{"formula": "FeSbAs", "sg": "Pmn21", "case": "(100)-oriented surface, 6.1-Å-thick slab", "xc": "DFT (PBE)", "remark": "doubtful", "mean distance to the closest neighbouring atom [Å]": 2.345, "slab thickness between the outermost nuclei [Å]": 4.600, "shortest interatomic contact [Å]": 2.252}
{"formula": "InGaSe2", "sg": "P3m1", "case": "two-dimensional structure, 1-layer slab", "xc": "PBE+D3(BJ)", "energy of cleavage [J m⁻²]": 0.3}
{"formula": "CoNi2S4", "sg": "Fddd", "xc": "DFT (PBEsol)", "a-axis lattice constant [Å]": 9.239, "lattice constant b [Å]": 9.240, "unit-cell edge length c [Å]": 9.245}
{"formula": "Ge3Sn3N8", "sg": "P-6", "xc": "DFT (PBE)", "G_VRH [GPa]": 51.84, "aggregate Young's modulus Y (VRH) [GPa]": 132.9, "single-crystal elastic constant C11 [GPa]": 162.8, "single-crystal elastic constant C12 [GPa]": 81.19, "single-crystal elastic constant C13 [GPa]": 40.76, "single-crystal elastic constant C33 [GPa]": 269.1}
{"formula": "Cd5Zn3S4Se4", "sg": "Cm", "xc": "PBEsol+D3", "ΔHf [eV/atom]": -0.6}
{"formula": "Cr2TiS4", "sg": "C2/m", "case": "(001)-oriented surface, 15.8-Å-thick slab", "xc": "DFT (PBEsol)", "net magnetic moment μ [μB/atom]": 0.5}
{"formula": "RuCo2", "sg": "P-3m1", "case": "(0001)-oriented surface, 12.2-Å-thick slab", "xc": "DFT (PBEsol)", "remark": "not the ground state; doubtful", "net magnetic moment μ [μB/atom]": 1.0}
{"formula": "beta-tin nitride", "sg": "P63/m", "xc": "PET-OMAD-S (machine-learned potential)", "volume [Å3/atom]": 17}
{"formula": "cobalt aluminide (CoAl)", "sg": "R-3m", "case": "Vac_Al^{×}, 32-atom host supercell", "xc": "DFT (PBEsol)", "average nearest-neighbor outward relaxation at the defect site [Å]": -0.079, "maximum displacement of a host atom from its unrelaxed position [Å]": 0.139}
{"formula": "CdGa2S4", "sg": "Ama2", "xc": "r2SCAN meta-GGA", "calculated bandgap energy [eV]": 1.4, "experimental value": "CdGa2S4 (I-4): band gap = 3.4 eV (indirect, optical absorption)"}
{"formula": "Ga2SbBi", "sg": "I-42d", "case": "Te substituting for Bi, 1 in 8", "xc": "PET-OMat-S (machine-learned potential)", "substitutional energy [eV]": -0.5}
{"formula": "CoNi2Al3", "sg": "P-3m1", "case": "(10-10)-oriented surface, 14.0-Å-thick slab", "xc": "DFT (PBEsol)", "D(E) averaged from about 0.2 eV below to about 0.2 eV above EF [states/eV per atom]": 0.617}